Calculated properties

When a Pb substitutional on Mn (Pb_Mn) (site 2 of 2) in Mn3CrS6 in #148 (substitution level 1/9) is calculated with HSE06, the DOS near EF (about ±0.4 eV) is 0.235 states/eV per atom, the spin polarization near the Fermi level is 74.27 %, the total magnetization of the cell is 22.78 μ_B and the maximum local spin moment is 4.500 μ_B. We ran r2SCAN on VZr2N3(010) surface in #71 (slab thickness = 8.9 Å) and found that its magnetic moment per atom is 0.3 μ_B/atom.